gas-phase reaction AlMeCl2 + H2O → AlCl2(OH) + CH4
functional: transition-state theory on PBE0-D3(BJ)
remark: not checked against measurements; the reactants first form a complex; the barrier from the reactants' complex may be much higher
log10 of the rate per molecule in s⁻¹ at a co-reactant partial pressure of 100 Pa and 200 °C: 3.8
log10 of the rate per molecule in s⁻¹ at a co-reactant partial pressure of 100 Pa and 300 °C: 3.6
log10 of the rate per molecule in s⁻¹ at a co-reactant partial pressure of 100 Pa and 400 °C: 3.4

gas-phase reaction AlMeCl2 + HF → AlMeFCl + HCl
functional: transition-state theory on r²SCAN-D4//PBE0-D3(BJ)
remark: not checked against measurements; the saddle lies below the separated products; the reactants first form a complex; the barrier from the reactants' complex may be much higher
log10 of the rate per molecule in s⁻¹ at a co-reactant partial pressure of 100 Pa and 400 °C: 6.6

gas-phase reaction Rh(Me-amd)(CO)2 + NH3 → Rh(NH2)(CO)2 + HMe-amd, Me-amd: N,N'-dimethylacetamidinato
functional: transition-state theory on PBE0-D3(BJ)
remark: not checked against measurements; the saddle lies below the separated products; the reactants first form a complex; the barrier from the reactants' complex may be much higher
log10 of the rate per molecule in s⁻¹ at a co-reactant partial pressure of 100 Pa and 300 °C: -2.6
log10 of the rate per molecule in s⁻¹ at a co-reactant partial pressure of 100 Pa and 400 °C: -0.8

gas-phase reaction Mo(thd)3 + NH3 → Mo(NH2)(thd)2 + Hthd, thd: 2,2,6,6-tetramethyl-3,5-heptanedionato
functional: transition-state theory on ωB97M(2)//ωB97M-V
remark: not checked against measurements; a lower saddle may have been missed; the barrier from the reactants' complex may be much higher
log10 of the rate per molecule in s⁻¹ at a co-reactant partial pressure of 100 Pa and 200 °C: -20.7
log10 of the rate per molecule in s⁻¹ at a co-reactant partial pressure of 100 Pa and 300 °C: -17.0
log10 of the rate per molecule in s⁻¹ at a co-reactant partial pressure of 100 Pa and 400 °C: -14.3

the gas-phase reaction Zr(OtBu)4 + H2O → Zr(OH)(OtBu)3 + tBuOH
functional: transition-state theory on ωB97M(2)//PBE0-D3(BJ)
remark: not checked against measurements; the saddle lies below the separated products; the reactants first form a complex; the barrier from the reactants' complex may be much higher
log10 of the rate per molecule in s⁻¹ at a co-reactant partial pressure of 100 Pa and 200 °C: 0.6
log10 of the rate per molecule in s⁻¹ at a co-reactant partial pressure of 100 Pa and 300 °C: 0.6
log10 of the rate per molecule in s⁻¹ at a co-reactant partial pressure of 100 Pa and 400 °C: 0.5